DFT results

formula & case & theory & remark & atoms-in-molecules (AIM) charge on W in the ground state [e] & final-state partial charge on W from Bader analysis, including the charge of the core hole [e] \\
\hline
pristine tungsten (110) substrate & surface W atom (bonded to 10 W, and to Ga and C of the adsorbate; 0.1 Å above the adsorbate-free surface's top heavy atom) beside the adsorbed product of the step GaMe3 → GaMe2* + Me*, adsorbed at a surface density of 0.88 × 10¹⁴ per cm² & r2SCAN on r2SCAN+rVV10 geometries & the product may have lower forms & 0.13 & -0.47 \\